Simulation summary

* dissociation of CO2* into CO* and O* on the Si-terminated (112) surface of tetragonal MoSi2 precovered with 7.3 O atoms/nm², A = 1.24 nm²: harmonic transition-state theory on r2SCAN+rVV10//rev-vdW-DF2 (remark: the same calculation in rev-vdW-DF2 missed its lab check on clean surfaces' barriers; the layer has a lower arrangement that the search missed; the surface itself rearranges; counts from the reactant's rearranged layer; the top may be too high, as its layer is in a higher form than the reactant's; may include a further rebuilding of the surface; any barrier to entering the layer is left out; only an estimate, as no saddle converged) log10 of the reaction probability per collision from the gas (300 °C, if the layer doesn't block it) -4.4
* the reaction Ir(hfac)(CO)2* → Ir(CF3C(O)CC(CF3)O)(CO)2* + H* on Ir(111) precovered with 23.0 B per nm², 1.61 nm² cell, hfac: hexafluoroacetylacetonate: harmonic transition-state theory on rev-vdW-DF2 (remark: this method missed its lab check on clean surfaces' barriers; the layer has a lower arrangement that the search missed; the surface itself rearranges; the layer rearranges into a higher form than its reference, and a lower one may exist; the search may have missed a lower arrangement of the layer; may be too fast, as any rise to the separated fragments isn't counted) log10 of the reaction probability per collision from the gas (300 °C) 0.0